DFT results

1. bare Cu(111), reaction CoCp2 → Co(C5H5)* + C5H5* (CoCp2 = bis(cyclopentadienyl)cobalt) at a full inhibitor layer of butanethiol (bound by BuSH → C4H9S* + ½ H2; 6.1 per nm²), less one molecule per cell,, 1.48 nm² cell: r2SCAN+rVV10 (remark: not checked against measurements; a surface atom is drawn up, over an unknown barrier; from a constrained structure, not a true saddle) ETS − E(separated reactants) 3.24 eV, activation barrier from the adsorbed state 3.86 eV, change in transition-state energy due to the inhibitor (inhibited − uninhibited, most favorable site on each) 3.09 eV
2. α-cristobalite SiO2(101) with 4.9 single silanols per nm², band of the O-H stretch of OH bonded to Hf (one mode per cell) at the reacting site after the step O-HfCl3* + H2O → O-HfCl2(OH)* + HCl (earlier: HfCl4 binds at O-H and loses Cl as HCl), 1.6 nm² cell: r2SCAN+rVV10 (remark: such values missed their lab check in r2SCAN+rVV10; the product may have lower forms) harmonic vibrational frequency 3805 cm^-1, ν_anh (Morse estimate) 3621 cm^-1, harmonic frequency of the deuterated isotopologue (D replacing H) 2769 cm^-1
3. Zn adatom on a free-standing 1T-ZrS2 monolayer containing a single top-layer S vacancy, at the saddle point for penetration through the sheet: r2SCAN+rVV10 height above the mid-plane of the sheet -0.28 Å, Bader charge on the Zn atom -0.02 e, Hirshfeld atomic spin moment, Zn 0.00 μB, total spin moment M_tot 0 μB, nearest-neighbor Zn–S distance 2.40 Å, nearest-neighbor Zn–Zr distance 2.56 Å
4. the gas-phase reaction PCl2(NCO) → PCl2 + NCO: ωB97M-V//PBE0-D3(BJ) (remark: not checked against measurements) bond dissociation energy at 298 K (as an enthalpy) 349.0 kJ/mol, Gibbs free energy of reaction at 298 K and 1 bar 302 kJ/mol, Gibbs free energy of reaction at 500 K and 1 bar 269 kJ/mol, Gibbs free energy of reaction at 700 K and 1 bar 236 kJ/mol
5. HfO2 on In2O3 (both amorphous), O atom (bonded to 2 In at 2.03 to 2.21 Å and 1 Hf at 2.04 Å; 1.0 Å into the amorphous In2O3 from the interface) in a stack: PBEsol ΔSCF on HSE06 geometries (remark: atoms' shifts narrowly missed their lab check; one small model of the interface) O 1s BE shift (reference: mean peak position inside the amorphous In2O3 film) -0.17 eV, initial-state component of the oxygen 1s chemical shift from the mean peak position inside the amorphous In2O3 -0.36 eV, O 1s binding-energy shift due to final-state effects (reference: average line inside the amorphous In2O3 film) 0.19 eV
6. monoclinic (P21/c) ZrO2 with Ce on 6.25% of the cation sites, with the dopants filling adjacent cation planes in turn, normal to the polar phase's c axis, stress-free, Zr30Ce2O64 cell: DFT-LDA (remark: not checked against measurements) ε∞ (mean) 5.44
7. gas-phase dissociation GaCl2(dmp) → GaCl2 + dmp, dmp: 3-dimethylaminopropyl: PBE0-D3(BJ)//ωB97X-D3(BJ) (remark: not checked against measurements) energy required to break the bond at T = 0 K 4.03 eV
8. NO on the fully Si–H terminated 4H-SiC(0001) surface, associative (non-dissociative) adsorption at 1.02 nm⁻²: r2SCAN+rVV10 (remark: at best metastable, as a reacted form is lower in r2SCAN+rVV10) net Bader charge of the adsorbate -0.01 e, vacuum-level change caused by the adsorbate -0.01 eV, unsigned net spin moment of the adsorbate by Hirshfeld population analysis 0.99 μB
9. cubic BAs [No. 216], nitrogen interstitial (N_i): DD-RSH-CAM nearest-neighbour N–B distance, charge state +1 1.37 Å, nearest-neighbour N–B distance, charge state 0 1.39 Å, nearest-neighbour N–B distance, charge state -1 1.38 Å
10. Si30C10O55H30 model of organosilicate glass (SiCOH) with a methyl-to-silicon ratio of 1:3, reaction Si-O + HCl → Si-Cl + H-O of one molecule with one Si-O bond, attack on Si bonded to 4 O, cleaving one typical 1.62 Å bond to O that bridges 2 Si at 137°: PBE0-D3(BJ) on r2SCAN+rVV10 geometries (remark: not checked against measurements; the glass is a bond-switching model) pre-reactive complex energy relative to the separated reactants (free molecule and empty glass) -0.14 eV
11. gas-phase reaction MoF6 + Si(NH2)(OSiH3)3 → Mo(NH2)F5 + SiF(OSiH3)3, second reactant: a molecular model of an amino group on oxide; surface modeled: silicon oxynitride: transition-state theory with Eckart tunneling on PW6B95-D3(BJ)//ωB97X-D3(BJ) (remark: not checked against measurements) log₁₀[k∞(100 °C)/(cm³ molec⁻¹ s⁻¹)] -19.0, log₁₀[k∞(200 °C)/(cm³ molec⁻¹ s⁻¹)] -18.7, log₁₀[k∞(300 °C)/(cm³ molec⁻¹ s⁻¹)] -18.4, log₁₀[k∞(400 °C)/(cm³ molec⁻¹ s⁻¹)] -18.2
12. Ti on W's site in amorphous W4N, mean over sites: RPBE on r2SCAN geometries (remark: not checked against measurements; a learned potential made the glass; other atoms move most in some hops; only 2 sites gave a value; sites were chosen for an easy hop of the host's atom) difference in vacancy-mediated diffusion activation energy from W self-diffusion, taken as barrier difference less vacancy binding energy -0.78 eV